First-principles data

[HSE06+D3(BJ)] SbBrCl3 [#1]: calculated highest occupied to lowest unoccupied eigenvalue gap = 2.344 eV